First-principles data

With r2SCAN+rVV10, we obtain for tetragonal HfO2:Al,V (P42/nmc, 9.38% Al and 9.38% V relative to all cations) (fully relaxed, single Hf26Al3V3O64 SQS) (remark: not checked against measurements; the tetragonal cell is distorted, and is tetragonal only on average) a Hill bulk modulus of 146 GPa and a Hill shear modulus of 61 GPa.
With PBEsol, we obtain for polar orthorhombic (Pca21) ZrO2 with Ho on 12.5% of the cation sites and compensating vacancies on 3.12% of the O sites (stress-free, one quasi-random Zr28Ho4O62 cell) (remark: not checked against measurements; a more distorted form of the stress-free polar phase is lower) a Hill bulk modulus of 202 GPa and a Hill shear modulus of 87 GPa.
With LDA, we obtain for cation–anion codoped Pca2₁ HfO2 (Al on 3.12% of cation sites, H on 1.56% of anion sites) (fully relaxed, single Hf31AlO63H SQS) (remark: not checked against measurements) a Hill bulk modulus of 231 GPa and a Hill shear modulus of 117 GPa.
Calculations on polar orthorhombic (Pca21) HfO2 with Ag on 6.25% of the cation sites and compensating vacancies on 4.69% of the O sites (fully relaxed, single Hf30Ag2O61 SQS) with r2SCAN (remark: not checked against measurements; uncertain, as one strain is very soft) yield a Hill bulk modulus of 201 GPa and a Hill shear modulus of 89 GPa.
With r2SCAN+rVV10, we obtain for polar orthorhombic (Pca21) HfO2 with Ba on 6.25% of the cation sites and W on 6.25% of the cation sites (stress-free, one quasi-random Hf28Ba2W2O64 cell) (remark: not checked against measurements; uncertain, as one strain is very soft) a Hill bulk modulus of 186 GPa and a Hill shear modulus of 96 GPa.
Calculations on HfO2:La (Pca2₁, La on 6.25% of cation sites, 1.56% of O sites vacant for charge balance), dopants filling adjacent (010) cation planes in turn (relaxed lattice, Hf30La2O63 simulation cell) with LDA (remark: not checked against measurements) yield a Hill bulk modulus of 218 GPa and a Hill shear modulus of 108 GPa.